Simulation summary

one Ti atom on free-standing pristine monolayer GaS was studied in RPBE on r2SCAN+rVV10 geometries (remark: the same calculation in r2SCAN+rVV10 missed its lab check; a lower state that displaces an atom of the sheet isn't counted), where its Eb at the lowest-energy site, relative to the free atom (positive = bound) equals 1.93 eV.
Within rev-vdW-DF2 on r2SCAN+rVV10 geometries, one K atom on a free-standing trigonal-prismatic (1H) MoS2 monolayer missing one S atom from its upper face (remark: the same calculation in r2SCAN+rVV10 missed its lab check) is found to have an Eb at the lowest-energy site, relative to the free atom (positive = bound) of 2.63 eV, a transition-state energy for penetration relative to the free atom of 7.02 eV, a relative energy of the deepest site (zero: adatom on pristine sheet) of -1.02 eV and an energy at the through-sheet saddle point with respect to an adatom on the defect-free sheet of 8.63 eV.
single Pb atom on freestanding graphene containing a V6 pore (one missing hexagon) was studied in r2SCAN+rVV10 (remark: this method missed its lab check), where its Eb at the lowest-energy site, relative to the free atom (positive = bound) equals 5.38 eV, its transition-state energy for penetration relative to the free atom equals -5.37 eV, its energy at the most stable site relative to bulk Pb equals -2.28 eV, its saddle-point energy for Pb permeation through the sheet, relative to bulk Pb equals -2.27 eV, its relative energy of the deepest site (zero: adatom on pristine sheet) equals -4.91 eV and its energy at the through-sheet saddle point with respect to an adatom on the defect-free sheet equals -4.90 eV.
Within r2SCAN+rVV10, one Mo atom on free-standing pristine monolayer 1T-SnS2 (remark: this method missed its lab check; may not be converged) is found to have an Eb at the lowest-energy site, relative to the free atom (positive = bound) of 5.94 eV, a transition-state energy for penetration relative to the free atom of -2.25 eV, an energy at the most stable site relative to bulk Mo of 0.05 eV and a saddle-point energy for Mo permeation through the sheet, relative to bulk Mo of 3.74 eV.
single Li adatom on a free-standing pristine 1H-MoS2 monolayer was studied in rev-vdW-DF2 on r2SCAN+rVV10 geometries (remark: the same calculation in r2SCAN+rVV10 missed its lab check), where its Eb at the lowest-energy site, relative to the free atom (positive = bound) equals 1.72 eV and its transition-state energy for penetration relative to the free atom equals 2.67 eV.
Within r2SCAN meta-GGA, a pair of substitutional Ru and P atoms on the Cu sublattice of Cu (copper) (Fm-3m) (separated by 3.63 Å, their lattice sites by 3.57 Å, 4 host atoms adjacent to both, 108-site supercell) (remark: this method missed its lab check on indium's pairs in Cu and Ag) is found to have a pair binding energy (positive when binding is favorable) of -0.099 eV.
Y/1H-TaS2 free-standing monolayer with one S2 double vacancy, both S atoms of a column removed (one Y atom) was studied in r2SCAN+rVV10 on rev-vdW-DF2 geometries (remark: this method missed its lab check; noisy, as this method makes the sheet falsely magnetic; a lower state that displaces an atom of the sheet isn't counted), where its Eb at the lowest-energy site, relative to the free atom (positive = bound) equals 6.55 eV and its relative energy of the deepest site (zero: adatom on pristine sheet) equals -0.03 eV.
Within RPBE on rescaled r2SCAN geometries, a pair of substitutional In and Zn atoms on the Ag sublattice of Ag (metallic silver) (Fm-3m) (periodic simulation cell of 108 sites) (remark: the same calculation in r2SCAN missed its lab check on indium's pairs in Cu and Ag) is found to have a binding energy Eb in the most energetically favorable arrangement identified (positive values indicate attraction) of 0.015 eV.
Within rev-vdW-DF2 on r2SCAN+rVV10 geometries, single magnesium atom on free-standing graphene with a divacancy whose 4 rim atoms alternate N, O, N, ... (remark: the same calculation in r2SCAN+rVV10 missed its lab check) is found to have an Eb at the lowest-energy site, relative to the free atom (positive = bound) of 2.85 eV and a relative energy of the deepest site (zero: adatom on pristine sheet) of -2.70 eV.
Within HSE06+rVV10 on r2SCAN+rVV10 geometries, single Ta atom on free-standing monolayer 1H-MoTe2 with a single Mo vacancy (remark: the same calculation in r2SCAN+rVV10 missed its lab check) is found to have an Eb at the lowest-energy site, relative to the free atom (positive = bound) of 12.65 eV, a transition-state energy for penetration relative to the free atom of -4.94 eV, a relative energy of the deepest site (zero: adatom on pristine sheet) of -10.24 eV and an energy at the through-sheet saddle point with respect to an adatom on the defect-free sheet of -2.53 eV.
one Ta atom on free-standing monolayer 1H-MoS2 with two neighbouring empty S columns was studied in RPBE on r2SCAN+rVV10 geometries (remark: the same calculation in r2SCAN+rVV10 missed its lab check; a lower state that displaces an atom of the sheet isn't counted), where its Eb at the lowest-energy site, relative to the free atom (positive = bound) equals 6.44 eV and its relative energy of the deepest site (zero: adatom on pristine sheet) equals -4.13 eV.
Within r2SCAN+rVV10, one Mn atom on free-standing monolayer 1H-MoSe2 with O in place of one Se of the upper face (remark: this method missed its lab check) is found to have an Eb at the lowest-energy site, relative to the free atom (positive = bound) of 1.55 eV, a transition-state energy for penetration relative to the free atom of 0.84 eV, an energy at the most stable site relative to bulk Mn of 1.90 eV, a saddle-point energy for Mn permeation through the sheet, relative to bulk Mn of 4.29 eV, a relative energy of the deepest site (zero: adatom on pristine sheet) of -0.67 eV and an energy at the through-sheet saddle point with respect to an adatom on the defect-free sheet of 1.72 eV.
one Ag adatom on freestanding monolayer h-BN with a ring vacancy of six atoms whose 6 edge atoms each bear one H was studied in HSE06+rVV10 on r2SCAN+rVV10 geometries (remark: the same calculation in r2SCAN+rVV10 missed its lab check), where its Eb at the lowest-energy site, relative to the free atom (positive = bound) equals 0.21 eV, its transition-state energy for penetration relative to the free atom equals 0.85 eV, its relative energy of the deepest site (zero: adatom on pristine sheet) equals -0.03 eV and its energy at the through-sheet saddle point with respect to an adatom on the defect-free sheet equals 1.02 eV.
Within r2SCAN+rVV10, a single Ag adatom on free-standing pristine monolayer 1H-MoS2 under 6% biaxial tensile strain (remark: this method missed its lab check) is found to have an Eb at the lowest-energy site, relative to the free atom (positive = bound) of 1.43 eV, a transition-state energy for penetration relative to the free atom of 1.02 eV, an energy at the most stable site relative to bulk Ag of 1.73 eV and a saddle-point energy for Ag permeation through the sheet, relative to bulk Ag of 4.19 eV.
single Sn atom on free-standing monolayer 1H-TaS2 with a single Ta vacancy was studied in r2SCAN+rVV10 on rev-vdW-DF2 geometries (remark: this method missed its lab check; noisy, as this method makes the sheet falsely magnetic), where its Eb at the lowest-energy site, relative to the free atom (positive = bound) equals 5.75 eV, its transition-state energy for penetration relative to the free atom equals -4.52 eV, its relative energy of the deepest site (zero: adatom on pristine sheet) equals -2.21 eV and its energy at the through-sheet saddle point with respect to an adatom on the defect-free sheet equals -0.99 eV.
Within rev-vdW-DF2 on r2SCAN+rVV10 geometries, a lone Pt atom on unsupported monolayer 1H-MoS2 with one S vacancy on the upper face, under 6% in-plane biaxial tension (remark: the same calculation in r2SCAN+rVV10 missed its lab check) is found to have an Eb at the lowest-energy site, relative to the free atom (positive = bound) of 6.50 eV and a transition-state energy for penetration relative to the free atom of -4.17 eV.
single Ag atom on free-standing ML 1T-PtS2 with a top-bottom S vacancy pair at the shortest possible separation was studied in HSE06+rVV10 on r2SCAN+rVV10 geometries (remark: the same calculation in r2SCAN+rVV10 missed its lab check; the empty opening is metastable), where its Eb at the lowest-energy site, relative to the free atom (positive = bound) equals 3.12 eV, its transition-state energy for penetration relative to the free atom equals -1.12 eV, its relative energy of the deepest site (zero: adatom on pristine sheet) equals -1.92 eV and its energy at the through-sheet saddle point with respect to an adatom on the defect-free sheet equals 0.08 eV.
Within r2SCAN+rVV10, one Ru atom on free-standing monolayer 1H-WSe2 with a vacancy of one W and all its six Se neighbours (remark: this method missed its lab check; the empty opening is metastable) is found to have an Eb at the lowest-energy site, relative to the free atom (positive = bound) of 6.75 eV, an energy at the most stable site relative to bulk Ru of -0.08 eV and a relative energy of the deepest site (zero: adatom on pristine sheet) of -4.58 eV.
one Co atom on substrate-free graphene with a hexagonal six-atom vacancy whose 6 undercoordinated edge atoms are exchanged for O was studied in HSE06+rVV10 on r2SCAN+rVV10 geometries (remark: the same calculation in r2SCAN+rVV10 missed its lab check), where its Eb at the lowest-energy site, relative to the free atom (positive = bound) equals 0.73 eV, its transition-state energy for penetration relative to the free atom equals 0.68 eV, its relative energy of the deepest site (zero: adatom on pristine sheet) equals -0.45 eV and its energy at the through-sheet saddle point with respect to an adatom on the defect-free sheet equals 0.95 eV.
one Ti atom on free-standing monolayer 1H-MoS2 with two neighbouring empty S columns was studied in HSE06+rVV10 on r2SCAN+rVV10 geometries (remark: the same calculation in r2SCAN+rVV10 missed its lab check), where its Eb at the lowest-energy site, relative to the free atom (positive = bound) equals 5.45 eV, its transition-state energy for penetration relative to the free atom equals -3.55 eV, its relative energy of the deepest site (zero: adatom on pristine sheet) equals -3.23 eV and its energy at the through-sheet saddle point with respect to an adatom on the defect-free sheet equals -1.32 eV.
single Na atom on free-standing ML 1T-PtS2 with a top-bottom S vacancy pair at the shortest possible separation was studied in RPBE on r2SCAN+rVV10 geometries (remark: the same calculation in r2SCAN+rVV10 missed its lab check; the empty opening is metastable), where its Eb at the lowest-energy site, relative to the free atom (positive = bound) equals 2.29 eV, its transition-state energy for penetration relative to the free atom equals 0.23 eV, its relative energy of the deepest site (zero: adatom on pristine sheet) equals -0.87 eV and its energy at the through-sheet saddle point with respect to an adatom on the defect-free sheet equals 1.64 eV.
Within HSE06+rVV10 on r2SCAN+rVV10 geometries, single Co atom on freestanding pristine monolayer ZrS2 in the 1T phase (remark: the same calculation in r2SCAN+rVV10 missed its lab check) is found to have an Eb at the lowest-energy site, relative to the free atom (positive = bound) of 3.04 eV and a transition-state energy for penetration relative to the free atom of -0.64 eV.
Within HSE06+rVV10 on r2SCAN+rVV10 geometries, one Cu adatom on freestanding monolayer h-BN with a single V_B, in-plane lattice expanded by 2% biaxially (remark: the same calculation in r2SCAN+rVV10 missed its lab check) is found to have an Eb at the lowest-energy site, relative to the free atom (positive = bound) of 6.17 eV, a transition-state energy for penetration relative to the free atom of -5.53 eV, a relative energy of the deepest site (zero: adatom on pristine sheet) of -5.88 eV and an energy at the through-sheet saddle point with respect to an adatom on the defect-free sheet of -5.24 eV.
Within r2SCAN+rVV10, single Ti atom on free-standing ML 1T-PtS2 with a top-bottom S vacancy pair at the shortest possible separation (remark: this method missed its lab check; the empty opening is metastable; a lower state that displaces an atom of the sheet isn't counted) is found to have an Eb at the lowest-energy site, relative to the free atom (positive = bound) of 6.16 eV and an energy at the most stable site relative to bulk Ti of -1.28 eV.
one Co atom on free-standing monolayer 1H-WSe2 with two neighbouring Se vacancies in the upper face was studied in rev-vdW-DF2 on r2SCAN+rVV10 geometries (remark: the same calculation in r2SCAN+rVV10 missed its lab check), where its Eb at the lowest-energy site, relative to the free atom (positive = bound) equals 4.29 eV, its transition-state energy for penetration relative to the free atom equals -1.02 eV, its relative energy of the deepest site (zero: adatom on pristine sheet) equals -2.22 eV and its energy at the through-sheet saddle point with respect to an adatom on the defect-free sheet equals 1.05 eV.
Within rev-vdW-DF2 on r2SCAN+rVV10 geometries, single Ta atom on suspended single-layer InSe with one V_Se in the top face (remark: the same calculation in r2SCAN+rVV10 missed its lab check; a lower state that displaces an atom of the sheet isn't counted) is found to have an Eb at the lowest-energy site, relative to the free atom (positive = bound) of 5.04 eV and a relative energy of the deepest site (zero: adatom on pristine sheet) of -0.17 eV.
one Na atom on free-standing monolayer 1H-MoS2 with a vacancy of one Mo and all its six S neighbours was studied in HSE06+rVV10 on r2SCAN+rVV10 geometries (remark: the same calculation in r2SCAN+rVV10 missed its lab check; the empty opening is metastable), where its Eb at the lowest-energy site, relative to the free atom (positive = bound) equals 3.11 eV, its transition-state energy for penetration relative to the free atom equals -2.75 eV, its relative energy of the deepest site (zero: adatom on pristine sheet) equals -1.64 eV and its energy at the through-sheet saddle point with respect to an adatom on the defect-free sheet equals -1.29 eV.
Ca (single atom) / free-standing 1L h-BN with one V_B was studied in r2SCAN+rVV10 (remark: this method missed its lab check), where its Eb at the lowest-energy site, relative to the free atom (positive = bound) equals 7.29 eV, its transition-state energy for penetration relative to the free atom equals -3.94 eV, its energy at the most stable site relative to bulk Ca equals -5.05 eV, its saddle-point energy for Ca permeation through the sheet, relative to bulk Ca equals -1.71 eV, its relative energy of the deepest site (zero: adatom on pristine sheet) equals -7.10 eV and its energy at the through-sheet saddle point with respect to an adatom on the defect-free sheet equals -3.75 eV.
Within RPBE on r2SCAN+rVV10 geometries, one vanadium atom on a free-standing graphene sheet with a four-atom vacancy (a carbon atom and its three bonded neighbours removed) (remark: the same calculation in r2SCAN+rVV10 missed its lab check) is found to have an Eb at the lowest-energy site, relative to the free atom (positive = bound) of 3.54 eV and a relative energy of the deepest site (zero: adatom on pristine sheet) of -2.88 eV.
Within r2SCAN+rVV10, Pd adatom on freestanding perfect graphene, biaxially stretched by 6% (remark: this method missed its lab check) is found to have an Eb at the lowest-energy site, relative to the free atom (positive = bound) of 1.94 eV, a transition-state energy for penetration relative to the free atom of 3.59 eV, an energy at the most stable site relative to bulk Pd of 2.50 eV and a saddle-point energy for Pd permeation through the sheet, relative to bulk Pd of 8.02 eV.
Within RPBE on r2SCAN+rVV10 geometries, one Na atom on free-standing monolayer 1H-WS2 with a vacancy of one W and all its six S neighbours (remark: the same calculation in r2SCAN+rVV10 missed its lab check; the empty opening is metastable) is found to have an Eb at the lowest-energy site, relative to the free atom (positive = bound) of 2.78 eV and a relative energy of the deepest site (zero: adatom on pristine sheet) of -2.37 eV.
The complex of substitutional Cu_Al with off-centre F_Al in Al (aluminium) (Fm-3m) (108-site supercell, pair separation 3.36 Å, lattice-site separation 4.88 Å, 2 common host neighbors, F coordinated by 3 Al) was studied in RPBE on rescaled r2SCAN geometries (remark: the same calculation in r2SCAN missed its lab check on indium's pairs in Cu and Ag; takes r2SCAN's k-mesh correction, which is too large for this functional; may include binding to the vacancy beside F; may not be converged with the k-mesh), where its pair binding energy (positive when binding is favorable) equals 0.044 eV.